First-principles data

Co9PtNi2 [P4/mmm] by DFT (PBEsol) => mean density of states in a window of roughly ±0.4 eV centred on EF 1.106 states/eV per atom, spin polarization P close to the Fermi level -62.74 %, largest single-site spin moment (m_max) 1.644 Bohr magnetons
CuAlCr2Se6 [R3] by DFT (PBEsol) => unit-cell parameter a 6.237 Å, c 16.88 Å, density ρ 5.856 g cm⁻³, mean nearest-neighbor separation 2.477 Å
Fe2Pt3AuNi2 [Pmm2] by SCAN => net magnetization 1.2 μ_B/atom
ZrSnSe4, sheet by DFT (r2SCAN) => vacuum work function 6.2 eV
MgY2H8, sheet by HSEsol => computed VBM–CBM gap 3.9 eV
Ge5Sn7 [Cm] by PET-MAD-S 1.6 (machine-learned potential) => E_form 0.1 eV/atom
Ta3VO10 [Amm2] by DFT (PBE) (remark: doubtful: it includes the strain energy of another functional's geometry) => E_form -2.7 eV/atom
B2 NiMn [Pm-3m] by DFT (r2SCAN) => mean density of states in a window of roughly ±0.2 eV centred on EF 0.496 states/eV per atom, mean Fermi velocity ⟨vF⟩ 4.802 10⁵ m/s, spin polarization P close to the Fermi level -38.54 %, largest single-site spin moment (m_max) 3.834 Bohr magnetons
ordered InAl0.5Ga0.5O3 [R3], -3% biaxial strain parallel to (0001), zero out-of-plane strain by HSE06@PBE => computed direct band gap 3.937 eV
SnBi2S6 [R3], biaxial ε∥ = +1%, (0001) plane by PBE+D3(BJ) => εzz (z normal to the (0001) plane) -0.600 %
InGaSb2 [P3m1], at 3 GPa by DFT (PBEsol) => minimum optical phonon frequency ω_min at the Γ point (imaginary modes negative) 22.01 cm-1
fcc Y [Fm-3m] by revTPSS => computed VBM–CBM gap 0.0 eV [experimental value: Y (α, P63/mmc): band gap = 0 eV (a metal, no gap)]
SiSb [P-6m2] by DFT (PBE) => cell volume per atom 22 Å³/atom
InAl2N3 [P3m1] by HSE06@PBE => computed VBM–CBM gap 1.7 eV
CdI2-type HfS2 by PBE+D3(BJ) => density ρ 6.204 g cm⁻³, mean nearest-neighbor separation 2.541 Å, unit-cell parameter a 3.606 Å, c 5.767 Å, average distance from the S site to its 3 nearest neighbors 2.541 Å [experimental value: density = 6.03 g/cm³ (hexagonal, theoretical density), a = 3.635, c = 5.856 Å]
ordered LiZn0.5Cd0.5P [P-4m2] by CHGNet 0.3.0 (machine-learned potential) => cell volume per atom 17 Å³/atom